Pb2SnCd2Te5 (R3m, No. 160); TPSS; computed band gap: 0.00 eV
Cd2Zn3SeTe4 (Imm2); revPBE+D3; computed band gap: 1.07 eV